[DFT (PBEsol)] BiLa3S3 (space group C2/m): mean atomic volume = 32.9 Å^3/atom